Formula	Space group	System	Method	Remark	Surface energy [J/m2]
Ga2PBi	I-42d	(110) surface, 6.2 Å film	WC	doubtful: it includes the strain energy of another functional's geometry	0.61